Computed values

[r2SCAN] PbSiGe2 in No. 160: density of states within about 0.2 eV of the Fermi level = 0.106 states/eV per atom
[CHGNet 0.3.0 (machine-learned potential)] ordered In0.125Al0.875N in No. 156: volume = 11.3 Å³ per atom
[MACE-MPA-0 (machine-learned potential)] NiCo2IrSi8 in No. 12: bulk modulus = 178 GPa
[PBEsol] Fe2Mn2N in No. 65, -2.25% uniaxial strain along [001], other dimensions held: spin polarisation near the Fermi level = 4.31 %, largest spin moment on one atom = 1.697 μB, uniaxial stress, positive in tension = -5.168 GPa
[PBE] Ga16CoMn2Nd4 in No. 123: volume = 19.0 Å³ per atom
[PBE] VLi2Se2 in No. 115, P-4m2 order with 67% unlike pairs: calculated band gap = 0.00 eV
[r2SCAN] alpha-Li3N, -0.5% uniaxial strain along [0001]: energy relative to the unstrained cell = 0.177 meV/atom, uniaxial stress, positive in tension = -0.767 GPa
[PBEsol] ordered Ta0.5Nb0.5Mo in No. 10: density of states within about 0.2 eV of the Fermi level = 0.644 states/eV per atom, mean Fermi velocity = 6.325 10⁵ m/s, Drude plasma energy (mean over directions) = 7.840 eV, resistivity times mean free path, ρλ (mean over directions) = 6.798 10⁻¹⁶ Ω m²
[PBE] W2MoTaS8 in P-6m2 (remark: doubtful: it includes the strain energy of another functional's geometry): formation energy = -0.92 eV per atom
[vdW-DF-cx] SnVHf2Se8 in No. 164: net magnetic moment = 0.09 μB per atom
[PBEsol] LaPt5 in P6/mmm, -1.6% uniaxial strain along [1-100] (remark: doubtful): density of states within about 0.2 eV of the Fermi level = 0.709 states/eV per atom
[WC] CaLiSb in No. 129 (remark: without LO-TO splitting): highest zone-center phonon frequency = 394 cm⁻¹